First-principles data

Calculations on LiVOsSi (F-43m) with DFT (r2SCAN) yield a convex hull distance ΔE_hull of 0.0 meV atom⁻¹, a cohesive energy (E_coh) of 5.28 eV atom⁻¹, a mass density of 9.18 g cm⁻³ and a formation energy with SOC of -0.514 eV atom⁻¹.

With r2SCAN+rVV10, we obtain for monoclinic Cs2Pu3Se6 (C2/m) a Cs 5p orbital occupancy per atom of 6.0, a centroid of the occupied Cs 5p PDOS (EF = 0) of -8.94 eV, a Pu 6d orbital occupancy per atom of 2.1, a Pu 5f orbital occupancy per atom of 5.2, a centroid of the occupied Pu 5f PDOS (EF = 0) of -1.24 eV and a Se 4p orbital occupancy per atom of 4.6.

With r2SCAN+rVV10 shifted to the HSE06 gap, we obtain for monoclinic Rb2PuO2Br4 (C2/m) a refractive index in the long-wavelength limit of 1.83, an ion-clamped dielectric constant of 3.34, a RI at 589 nm of 1.94, a zero-frequency electronic birefringence Δn(0) of 0.087, a double refraction for 589 nm light of 0.219 and a direct absorption onset at α = 1 μm⁻¹ of 2.37 eV.

Calculations on orthorhombic PtCuSi (Pnma) with DFT (r2SCAN) yield a partial DOS of Pt 5d states at EF per eV and Pt atom of 0.17, a partial DOS of Cu 3d states at EF per eV and Cu atom of 0.12 and a partial DOS of Si 3p states at EF per eV and Si atom of 0.35.

Calculations on CuZnGaSe3 (Cm) with DFT (r2SCAN) yield an average volume of copper atoms by Bader partitioning of 15.3 Å3, an average volume of zinc atoms by Bader partitioning of 14.7 Å3, an average volume of gallium atoms by Bader partitioning of 14.9 Å3 and an average volume of selenium atoms by Bader partitioning of 29.4 Å3.

With DFT (r2SCAN), we obtain for orthorhombic CoNiIr (Imm2) a ρ × λ (worst axis) of 11.6 ×10⁻¹⁶ Ω m² and a transport spin polarization of 22 %.

With DFT (r2SCAN), we obtain for tetragonal ZrTi2AuC (P4/mmm) a modulus of rigidity of 111 GPa, an elastic modulus (E) of 274 GPa, a ν of 0.24, a mass density of 8.35 g cm⁻³, a bulk modulus of 173 GPa and a universal anisotropy of 0.23.

Calculations on tetragonal MgCr5S8 (I-4m2) with DFT (r2SCAN) yield a B/G of 2.56, a compressional wave velocity of 6.15 km s⁻¹, a shear sound velocity of 3.12 km s⁻¹, an average sound velocity of 3.49 km s⁻¹, a ΘD of 394 K and a minimum lattice contribution to the thermal conductivity of 0.99 W/(m·K).

With DFT (r2SCAN), we obtain for orthorhombic Sc2ZrNiCu2In3 (Amm2) a bulk modulus K of 107 GPa.

With r2SCAN+rVV10, we obtain for monoclinic Ba3In4Bi2 (C2/m) (remark: metallic, and in good metals electrons carry most of the heat) a B/G of 1.86, a compressional wave velocity of 2.86 km s⁻¹, a shear sound velocity of 1.60 km s⁻¹, an average sound velocity of 1.78 km s⁻¹, a ΘD of 162 K and a minimum lattice contribution to the thermal conductivity of 0.32 W/(m·K).

Calculations on orthorhombic SrCu2TiS4 (I222) with DFT (r2SCAN) yield an effective mass of electrons of 1.50 m_e.

Calculations on Ta2WRh9 (P4/mmm) with DFT (r2SCAN) yield a bulk modulus K of 294 GPa.